{"formula": "cobalt disilicide", "sg": "Fm-3m, No. 225", "case": "off-center Hf on the Co site", "xc": "RPBE", "remark": "not checked against measurements", "ΔEf relative to the most stable Hf site (Co-rich limit set by E_f = 0 for a native defect) [eV]": 1.95, "ΔEf relative to the most stable Hf site (Si-rich limit set by E_f = 0 for a native defect) [eV]": 0.91, "formation energy above that of the most favorable Hf site, for chemical potentials at the middle of their allowed range [eV]": 1.36}